Simulation summary

ThRh2 [P63/mmc]
functional: r2SCAN
density: 12.81 g/cc
energy above the lowest-energy combination of other phases: 16 meV/atom
energy of cohesion: 6.44 eV atom⁻¹
D(E$_F$): 0.23 per eV per atom

rock-salt nickel hydride
functional: r2SCAN
density: 7.96 g/cc
energy above the lowest-energy combination of other phases: 5 meV/atom
energy of cohesion: 3.50 eV atom⁻¹
D(E$_F$): 0.37 per eV per atom

YAlS3 [Pnma]
functional: r2SCAN+rVV10
density: 3.70 g/cc
energy above the lowest-energy combination of other phases: 31 meV/atom
energy of cohesion: 5.29 eV atom⁻¹

HgBaF$_4$ [R-3m]
functional: r2SCAN
density: 6.77 g/cc
energy above the lowest-energy combination of other phases: 46 meV/atom
energy of cohesion: 3.85 eV atom⁻¹